First-principles data

Q: What does r2SCAN give for triclinic Mg3Fe2O5 (P-1, #2)?
A: The mean Fe spin moment together with the spin it induces in its surroundings is 3.91 μ_B.

Q: What does r2SCAN+U give for Co2P2O7 (C2/c)?
A: The mean Co spin moment together with the spin it induces in its surroundings is 3 μ_B.

Task: estimate the r2SCAN result for monoclinic Sr2Ag(AsO4)2 (C2/m, #12).
Answer: mean Ag spin moment together with the spin it induces in its surroundings 1 μ_B

Q: What does r2SCAN give for monoclinic Zr2TiIn (C2/m, #12) (remark: With all its spins parallel, the crystal lies 64 meV per spin above this order in r2SCAN, which is far less than in the model. So its spins don't follow the model, and none of these values can be relied on)?
A: The mean Ti spin moment together with the spin it induces in its surroundings is 1.67 μ_B.